First-principles data

## MnFe2 [P-3m1]
revTPSS results
DOS near EF (about ±0.2 eV): 1.067 states/eV per atom
average band velocity magnitude at EF: 3.092 10⁵ m/s
spin polarization around the Fermi energy: 51.47 %
maximum site-projected spin moment: 2.078 μ_B

## LiGaGe [P63mc], +2% biaxial strain in the (0001) plane
DFT (PBE) results
remark: doubtful
DOS near EF (about ±0.2 eV): 0.108 states/eV per atom

## ordered Na2Mg0.5Cd0.5 [I422]
PW91 results
DOS near EF (about ±0.2 eV): 0.466 states/eV per atom

## MnFe2Co [C2/m], -3.6% uniaxial strain along [100], other dimensions held
DFT (PBE) results
DOS near EF (about ±0.2 eV): 1.024 states/eV per atom
spin polarization around the Fermi energy: 29.77 %
maximum site-projected spin moment: 2.329 μ_B
uniaxial stress (+ tensile, − compressive): -14.09 GPa

## InN [P-6m2]
DFT (PBE) results
DOS near EF (about ±0.2 eV): 0.182 states/eV per atom
average band velocity magnitude at EF: 4.029 10⁵ m/s
energy difference ΔE with respect to the wurtzite phase: 573.0 meV per atom

## Ba2FeNbO6 [P4/mmm]
DFT (PBE) results
remark: not the ground state
DOS near EF (about ±0.2 eV): 0.227 states/eV per atom
spin polarization around the Fermi energy: -50.98 %
maximum site-projected spin moment: 3.601 μ_B

## B2 ScCd [Pm-3m]
PBEsol+SOC results
DOS near EF (about ±0.2 eV): 1.055 states/eV per atom
average band velocity magnitude at EF: 3.258 10⁵ m/s

## AgAu2Sn [F-43m]
DFT (PBE) results
DOS near EF (about ±0.2 eV): 0.276 states/eV per atom
average band velocity magnitude at EF: 9.385 10⁵ m/s

## PtNiCo2 [P4mm], on the lattice of PtNiSi2
DFT (PBEsol) results
DOS near EF (about ±0.2 eV): 1.429 states/eV per atom
average band velocity magnitude at EF: 2.334 10⁵ m/s
spin polarization around the Fermi energy: -74.07 %
maximum site-projected spin moment: 1.844 μ_B
Drude plasma energy ħω_p averaged over directions: 5.700 eV
unscreened plasma energy in the basal plane: 5.284 eV

## Re2AgZn [P4/mmm]
r²SCAN+rVV10 results
DOS near EF (about ±0.2 eV): 0.718 states/eV per atom
average band velocity magnitude at EF: 5.478 10⁵ m/s

## BiAs6 [C2/m]
DFT (PBE) results
DOS near EF (about ±0.2 eV): 0.459 states/eV per atom

## CoFe [Cmmm]
SCAN results
DOS near EF (about ±0.2 eV): 0.485 states/eV per atom
average band velocity magnitude at EF: 5.726 10⁵ m/s
spin polarization around the Fermi energy: -43.57 %
maximum site-projected spin moment: 2.781 μ_B
experiment: CoFe (Pm-3m): ordered moment 2.9 μB (for Fe, ordered alloy, neutron diffraction and magnetometer)